First-principles data

FeCoPt2 in P4/mmm, (212) surface; r2SCAN; work function 4.8 eV
PtGe₂ in Pnnm, (010) face; RPBE; work function 4.4 eV
ZrCoCu in Imma, (001) face; r2SCAN; surface energy 2.0 J/m2
Ga2Sn2O7 in C2/c, (11-1) surface; r2SCAN; surface energy 1.0 J/m2
Hf₂ZrN₄ in Pnma; HSE06; theoretical least direct gap 0.60 eV; theoretical band gap with spin-orbit coupling 0.60 eV
K₂P in R-3m; r2SCAN; density 1.94 g/cm³; energy above competing phases 35 meV/atom
Zn₁₆TcSi₁₅O₄₈ in P1; r2SCAN; density 4.37 g/cm³; energy above competing phases 57 meV/atom; cohesive energy 5.33 eV/atom
Li₂₄TiNb₇O₃₂ in Cm; r2SCAN; shear modulus 59 GPa; Young's modulus 148 GPa
CaSnF₆ in R-3; r2SCAN; volume 17 Å³/atom
double perovskite Ba₂MgTeO₆, (111) face; r2SCAN+rVV10; ionization energy 4.1 eV
Nb5Si3 in P63/mcm, dilute Co solute; PBEsol; heat of solution of Co on Si's site 0.17 eV; heat of solution of Co on Si's site at saturation 0.93 eV; change of volume by one atom of Co on Si's site -1.7 Å³
Ca₃AlSb₃ in Pnma, (102) face; r2SCAN; surface energy 0.6 J/m2